With r2SCAN shifted to the HSE06 gap, we obtain for KCdAsF6 in P312 an ordinary refractive index at 589 nm of 1.59 and a refractive index along the c axis at 589 nm of 1.54.

With r2SCAN+U shifted to the HSE06 gap, we obtain for Co1 O6 Sr3 Y1 in R3̄c an ordinary refractive index at 589 nm of 1.99 and a refractive index along the c axis at 589 nm of 2.09.